Q: What does PBE0-D3(BJ)/SMD//B3LYP-D4 give for the aqueous oxidation of the Si-Si bond of SiH3-SiH3 (a cluster model of silicon) by HO2⁻ (no further explicit waters, etchant at 1 mol/L, multistep oxidation) (remark: this method missed its lab check; the change with temperature is unreliable; with so few waters the barrier may be far off)?
A: The log10(k_Eyring/s⁻¹) per bond at 80 °C with 1 mol/L etchant is 7.3.

Task: estimate the DLPNO-CCSD(T)/CBS//B3LYP-D4 plus ωB97M-V/SMD solvation result for the reaction in which HO₂⁻ in water oxidizes the silicon–silicon bond of the Si model cluster SiH₂F-SiH₃ (stepwise oxidative pathway, 1 M etchant, 3 added explicit waters) (remark: this method missed its lab check; the change with temperature is unreliable).
Answer: log10(k_Eyring/s⁻¹) per bond at 80 °C with 1 mol/L etchant 8.5

Q: What does PBE0-D3(BJ)/SMD//B3LYP-D4 give for cleavage of the scandium-nitrogen (Sc-N) bond of the ScN model cluster ScF₂(H₂O)-NHSc(OH)₂(H₂O) by H₂O₂ in water, the O-O bond of H₂O₂ remaining whole (explicit solvation by 3 further H2O, 1 mol dm⁻³ etchant, mechanism in which the metal first coordinates the new ligand) (remark: this method missed its lab check; the change with temperature is unreliable; the metal has fewer neighbors than in many solids, so may react far more easily than its film; the metal may hold too few waters; ωB97M-V's barriers on metals are below measured ones; forms with a further bridge, which can be much lower, were left out)?
A: The log10(k_Eyring/s⁻¹) per bond at 80 °C with 1 mol/L etchant is 7.3.

Q: What does ωB97M-V/C-PCM//B3LYP-D4 give for the aqueous cleavage of the Si-O bond of Si(OSiH3)2(CH3)-OSiH3 (a cluster model of a low-k organosilicate) by water (helped by acetic acid) (3 added explicit waters, c(etchant) = 1 mol/L, along the associative path) (remark: this method missed its lab check; the change with temperature is unreliable)?
A: The log10(k_Eyring/s⁻¹) per bond at 80 °C with 1 mol/L etchant is -3.3.

Task: estimate the ωB97M-V/C-PCM//B3LYP-D4 result for the aqueous cleavage of the In-As bond of In(OH)2(H2O)-AsH2 (a cluster model of InAs) by HF (6 further explicit waters, etchant at 1 mol/L, a path on which the metal first binds the new group) (remark: this method missed its lab check; the change with temperature is unreliable; the metal has fewer neighbors than in many solids, so may react far more easily than its film; the metal may hold too few waters; ωB97M-V's barriers on metals are below measured ones).
Answer: log10(k_Eyring/s⁻¹) per bond at 80 °C with 1 mol/L etchant -4.2

Q: What does LC-ωPBE-D3(BJ)/SMD//B3LYP-D4 give for the oxidation of the Ge–Ge bond in the germanium cluster model GeH₂(GeH₃)–GeH₃ by HO₂⁻ in aqueous solution (1 mol/L etchant, direct one-step oxidation, no extra explicit H2O) (remark: this method missed its lab check; the change with temperature is unreliable; with so few waters the barrier may be far off; ωB97M-V's barriers for Ge and SiGe are far above those from measured etch rates)?
A: The log10(k_Eyring/s⁻¹) per bond at 80 °C with 1 mol/L etchant is -5.1.

Q: What does r2SCAN-D4/SMD//B3LYP-D4 give for the aqueous cleavage of the Zr-N bond of ZrF3-NH2 (a cluster model of the oxidised surface of a nitride of Zr) by HCl (3 further explicit waters, etchant at 1 mol/L, its parts already together, a path on which the metal first binds the new group) (remark: this method missed its lab check; the change with temperature is unreliable; the metal has fewer neighbors than in many solids, so may react far more easily than its film; the metal may hold too few waters; ωB97M-V's barriers on metals are below measured ones)?
A: The per-bond log10 TST rate (rate in s⁻¹) for 1 M preassociated etchant at T = 80 °C is 6.0.

Task: estimate the ωB97M-V/C-PCM//B3LYP-D4 result for Si–O bond cleavage in Si(OSiH₃)₂F-OSiH₃ (a cluster model of SiO₂) by F⁻ in aqueous solution (3 added explicit waters, c(etchant) = 1 mol/L, along the associative path) (remark: this method missed its lab check; the change with temperature is unreliable; rough, as its top isn't a saddle).
Answer: log10(k_Eyring/s⁻¹) per bond at 80 °C with 1 mol/L etchant 0.0

Task: estimate the PBE0-D3(BJ)/SMD//B3LYP-D4 result for aqueous H₂O₂ oxidation of Si–H in Si(OH)₃-H with F⁻ present (multi-step oxidation pathway, 3 extra explicit waters, 1 mol L⁻¹ pre-associated etchant) (remark: this method missed its lab check; the change with temperature is unreliable).
Answer: per-bond log10 TST rate (rate in s⁻¹) for 1 M preassociated etchant at T = 80 °C -0.8

Q: What does PBE0-D3(BJ)/SMD//B3LYP-D4 give for the aqueous oxidation of the Ge-Ge bond of Ge(GeH3)(SiH3)(OH)-GeH3 (a cluster model of SiGe) by H2O2 (3 further explicit waters, etchant at 1 mol/L, one-step oxidation) (remark: this method missed its lab check; the change with temperature is unreliable; another saddle is lower in this method; a lower path may exist; ωB97M-V's barriers for Ge and SiGe are far above those from measured etch rates)?
A: The log10(k_Eyring/s⁻¹) per bond at 80 °C with 1 mol/L etchant is -9.5.

Task: estimate the DLPNO-CCSD(T)/CBS//B3LYP-D4 plus ωB97M-V/SMD solvation result for the cleavage of the Si–Cl bond in the Si(SiH₃)₃–Cl cluster model of halogen-etched silicon by OH⁻ in aqueous solution (1 extra explicit H2O, 1 M etchant, direct path, no adduct) (remark: this method missed its lab check; the change with temperature is unreliable; rough, as its top isn't a saddle; with so few waters the barrier may be far off).
Answer: log10(k_Eyring/s⁻¹) per bond at 80 °C with 1 mol/L etchant 6.8

Task: estimate the PBE0-D3(BJ)/SMD//B3LYP-D4 result for the aqueous cleavage of the Si-H bond of Si(GeH3)3-H (a cluster model of SiGe) by NH2O⁻ (3 further explicit waters, etchant at 1 mol/L, associative path) (remark: this method missed its lab check; the change with temperature is unreliable).
Answer: log10(k_Eyring/s⁻¹) per bond at 80 °C with 1 mol/L etchant 0.5

Task: estimate the PBE0-D3(BJ)/SMD//B3LYP-D4 result for Si(SiH₃)(OH)₂-H + OH⁻ + N(CH₃)₄⁺ (aq), Si-H bond cleavage (Si cluster) (associative reaction path, 1 M etchant as a preformed complex, 3 added explicit waters) (remark: this method missed its lab check; the change with temperature is unreliable).
Answer: per-bond log10 TST rate (rate in s⁻¹) for 1 M preassociated etchant at T = 80 °C 6.0

Q: What does r2SCAN-D4/SMD//B3LYP-D4 give for the wet-etch step in which aqueous OH⁻ breaks the Si-Ge bond of the SiGe cluster model SiH(GeH₃)(SiH₃)-GeH₃ (3 added explicit waters, c(etchant) = 1 mol/L, along the associative path) (remark: this method missed its lab check; the change with temperature is unreliable; ωB97M-V's barriers for Ge and SiGe are far above those from measured etch rates)?
A: The log10(k_Eyring/s⁻¹) per bond at 80 °C with 1 mol/L etchant is 3.6.

Task: estimate the r2SCAN-D4/SMD//B3LYP-D4 result for aqueous Y-O scission with HF as the etching species (YCl₂(H₂O)-OY(OH)₂(H₂O) cluster for Y₂O₃) (explicit solvation by 3 further H2O, 1 mol dm⁻³ etchant, mechanism in which the metal first coordinates the new ligand) (remark: this method missed its lab check; the change with temperature is unreliable; another path, with a much lower barrier, may be taken instead; the metal has fewer neighbors than in many solids, so may react far more easily than its film; the metal may hold too few waters; ωB97M-V's barriers on metals are below measured ones; forms with a further bridge, which can be much lower, were left out).
Answer: log10(k_Eyring/s⁻¹) per bond at 80 °C with 1 mol/L etchant 6.2

Task: estimate the PBE0-D3(BJ)/SMD//B3LYP-D4 result for the reaction of the SiCN model cluster Si(CH₃)(NH₂)₂-NHSiH₃ with OH⁻ and N(CH₃)₄⁺ in water that breaks the Si–N bond (associative reaction path, 1 M etchant as a preformed complex, 3 added explicit waters) (remark: this method missed its lab check; the change with temperature is unreliable; ωB97M-V's Si-N barriers are far below those from measured etch rates).
Answer: per-bond log10 TST rate (rate in s⁻¹) for 1 M preassociated etchant at T = 80 °C 0.6